First-principles data

Q: What does r²SCAN+rVV10 give for the band of the O-H stretch of OH bonded to Hf (one mode per cell) at the reacting site after the step Hf-O-H* + GaMe3 → Hf-O-GaMe2* + CH4 (earlier: HfCl4 binds at O-H and loses Cl as HCl, then H2O replaces the grafted group's Cl with OH, releasing HCl (three times)) on hydroxylated (101) face of α-cristobalite SiO2 with 4.9 OH nm⁻² present as single silanols (simulation cell of 1.6 nm²) (remark: the product may have lower forms)?
A: The mean length of the stretching bonds is 0.958 Å and the Cartesian force constant between the bond's two atoms (along the bond) is 51.2 eV/Å².